PBEsol predicts that Cr3Fe3Ir2N2 (Fmmm, orthorhombic) (remark: doubtful) has a magnetic moment per atom of 0.2 μB per atom.
r²SCAN+SOC predicts that Co2MgSi2Sr (P-3m1, trigonal) has a magnetic moment per atom of 0.2 μB per atom.
LDA gives ZrVNi2Ge4 (P4mm) a magnetic moment per atom of 0.0 μB per atom.
HSE06 predicts that B2 CoHf has a magnetic moment per atom of 0.5 μB per atom.